Task: estimate the LC-ωPBE result for FeF4 (Cmmm) (remark: not the ground state).
Answer: max. atomic spin moment m_s 3.246 μB

Task: estimate the LDA result for copper metasilicate (CuSiO3) (Pmma) (-0.5% equibiaxial strain in (001)) (remark: not the ground state).
Answer: max. atomic spin moment m_s 0.639 μB